Computed values

| crystal | symmetry | functional | result |
|---|---|---|---|
| Rb3CoH6 | Fm-3m | SevenNet-l3i5 (machine-learned potential) | bulk modulus B 30 GPa |
| Pb3Si3N8 | P-6 | r2SCAN0 | calculated lowest direct bandgap 2.058 eV |